Simulation summary

derived from G0W0@HSE06 gives Na2O (P4/nmm, tetragonal) (start: HSE06) a band gap increase from HSE06 to G0W0 of 1.59 eV. PET-MAD, in a cluster expansion on structures that the potential relaxed and DFT didn't predicts that BiSrO2Br (Cmcm, orthorhombic) (pair: Bi Sr) has an order–disorder transition temperature from an MLIP-based cluster expansion of 1254 K, a temperature at which the structure becomes fully disordered in a cluster expansion trained on machine-learning potential energies of 1366 K, an antisite fraction at 1000 K from an MLIP-based cluster expansion of 0.9 % and an E_ord (MLIP-CE) of 58 meV per atom. r2SCAN gives Rh4Mn3Hf (R-3m, rhombohedral) an average volume per atom of 14.8 A^3/atom. HSE06 gives LuLiCs2F6 (Fm-3m, cubic) a calculated band gap of 9.53 eV. r2SCAN+rVV10 predicts that Li5PrZnSb3 (R3m) (remark: 4f moments left out) has a net spin moment of 0.00 μ_B/atom. PBE predicts that MnK2H6 (Fm-3m, cubic) has an average volume per atom of 15.6 A^3/atom. r2SCAN predicts that Pb2IrLu5 (Ima2, orthorhombic) has a net spin moment of 0.00 μ_B/atom. r2SCAN+U predicts that ScFeF6 (Imma, orthorhombic) has a density of 2.38 g/cm3 and an energy relative to the most stable decomposition products of 29 meV per atom.